Simulation summary

| Crystal | Space group | Case | Functional | Remark | Result | experiment |
|---|---|---|---|---|---|---|
| O₆SrTeW | P3 | - | DFT (PBEsol) | doubtful: two programs disagree under PBEsol | reciprocal of the direction-averaged inverse hole effective mass 2.860 mₑ | - |
| LaLuO3 | P3m1 | +0.75% uniaxial strain along [11-20] | AM05 | - | reciprocal of the direction-averaged inverse hole effective mass 1.097 mₑ | - |
| ordered GaSe₀.₅S₀.₅ | R3m | (0001)-plane biaxial strain: -1% | rev-vdW-DF2 | - | reciprocal of the direction-averaged inverse hole effective mass 0.321 mₑ; total energy per atom referenced to zero strain 2.024 meV atom⁻¹; average in-plane stress (tensile positive) -1.232 GPa | - |
| C₁₈H₁₀Cl₂O₂S₂ | P1̄ | - | rVV10 | - | reciprocal of the direction-averaged inverse hole effective mass 5.569 mₑ | - |
| Mg₂Hg₂ZnTe₅ (magnesium mercury zinc telluride) | R3m | R3m ordered phase, 12% dissimilar pairs | DFT (r2SCAN) | - | reciprocal of the direction-averaged inverse hole effective mass 0.202 mₑ; E − E(R3m order, 25% unlike pairs) 0.721 meV atom⁻¹ | - |
| CuAl3As2Te2 | P-4m2 | - | DFT (r2SCAN) | doubtful | reciprocal of the direction-averaged inverse hole effective mass 0.350 mₑ | - |
| CdO₆SeTi | P3̄1c | lattice parameters set to CdTiTeO₆ values | DFT (PBEsol) | - | reciprocal of the direction-averaged inverse hole effective mass 1.788 mₑ | - |
| monoclinic Cu2SiS3 | Cc | - | r²SCAN+D3(BJ)-ATM | - | reciprocal of the direction-averaged inverse hole effective mass 0.711 mₑ | - |
| 15R-SZn | R3m | uniaxially strained by -1.5% along [0001] | vdW-DF-C09 | - | reciprocal of the direction-averaged inverse hole effective mass 0.401 mₑ | unstrained SZn (phase not stated): hole mass 0.59 m_e |
| AsBrH₄ | P4/nmm | - | DFT-LDA | - | reciprocal of the direction-averaged inverse hole effective mass 1.242 mₑ | - |
| CaInAlSe₄ (calcium indium aluminum selenide) | I4̄ | (100)-plane biaxial strain: +2% | DFT (r2SCAN) | - | reciprocal of the direction-averaged inverse hole effective mass 1.198 mₑ; total energy per atom referenced to zero strain 2.622 meV atom⁻¹; average in-plane stress (tensile positive) 0.738 GPa | - |
| K₆ZnCdH₁₀ (potassium zinc cadmium hydride) | I4̄2m | (001)-plane biaxial strain: +2% | DFT (r2SCAN) | - | reciprocal of the direction-averaged inverse hole effective mass 2.165 mₑ; total energy per atom referenced to zero strain 0.993 meV atom⁻¹; average in-plane stress (tensile positive) 0.546 GPa | - |
| CuAlTe2 | I-42d | - | GLLB-SC | - | reciprocal of the direction-averaged inverse hole effective mass 0.358 mₑ | - |
| AsB₄P₂Sb | Pm | +1.5% shear deformation between [010] and [001] | GFN1-xTB (tight binding) | - | reciprocal of the direction-averaged inverse hole effective mass 0.255 mₑ; total energy per atom referenced to zero strain 0.882 meV atom⁻¹; shearing stress 1.414 GPa | - |
| S₂SeTeZn₄ | P3m1 | - | DFT (PBEsol) | doubtful: the gap is so narrow that the bands may be inverted | reciprocal of the direction-averaged inverse hole effective mass 0.266 mₑ | - |
| BrPdS | C2/m | - | MS2 | - | reciprocal of the direction-averaged inverse hole effective mass 1.367 mₑ | - |
| Sr₃TiPbO₇ (strontium titanium lead oxide) | I4mm | - | r²SCAN+rVV10 | - | reciprocal of the direction-averaged inverse hole effective mass 0.570 mₑ | - |
| ordered SrSe₀.₂₅Te₀.₇₅ | Cmmm | uniaxial ε_[100] = +2.4%, ε⊥ = 0 | MVS | - | reciprocal of the direction-averaged inverse hole effective mass 0.472 mₑ | - |
| O₇Sb₂Zn₂ | C2/m | uniaxially strained by +1.2% along [001] | AK13 | - | reciprocal of the direction-averaged inverse hole effective mass 3.333 mₑ | - |
| Si3GeS8 | I-42m | - | r²SCAN+D3(BJ) | - | reciprocal of the direction-averaged inverse hole effective mass 0.917 mₑ | - |
| Mg₂Se₂TeZn | Cmc2₁ | - | DFT (r2SCAN) | - | reciprocal of the direction-averaged inverse hole effective mass 0.513 mₑ | - |
| C₅H₁₆N₂O₁₀P₂ | P1̄ | under 1 GPa | HSE06+D3(BJ) | doubtful | reciprocal of the direction-averaged inverse hole effective mass 5.712 mₑ | - |
| InGaMgO₄ (indium gallium magnesium oxide) | R3m | (0001)-plane biaxial strain: -0.8% | optB88-vdW | doubtful | reciprocal of the direction-averaged inverse hole effective mass 2.828 mₑ | - |
| La2YAlO6 | R-3 | - | MS2 | - | reciprocal of the direction-averaged inverse hole effective mass 1.473 mₑ | - |